DFT results

Hf5Ti2C7 in C2/m, P substituting for C (site 2 of 4), 1 in 21 by SG4 (remark: doubtful: it includes the strain energy of another functional's geometry) → substitution energy 0.56 eV